Calculated properties

When N-site O (O<sub>N</sub>) in zinc-blende hafnium mononitride (substitution level 1/16) is calculated with DFT-PBEsol, the lattice parameter a is 4.861 Å, the mean distance between the dopant and its 4 nearest neighbours is 2.137 Å and the ΔV<sub>atom</sub>/V<sub>atom</sub> is -0.027 %.
We ran DFT (r2SCAN) on the (001) bcc chromium metal surface (slab thickness = 8.5 Å) (remark: doubtful) and found that its near-Fermi-level density of states (DOS, window half-width ≈ 0.2 eV) is 1.231 states/eV per atom.
When the (100) AgCo<sub>3</sub> surface (space group I4/mmm, no. 139) (slab thickness = 3.7 Å) is calculated with DFT-PBE, the near-Fermi-level density of states (DOS, window half-width ≈ 0.2 eV) is 1.117 states/eV per atom, the degree of spin polarisation around E<sub>F</sub> is -65.17 % and the maximum atom-resolved spin moment is 1.819 μB.
When Mg3ZnO4 (space group Pm-3m) is calculated with RPBE, the mean atomic volume is 10.2 Å^3/atom.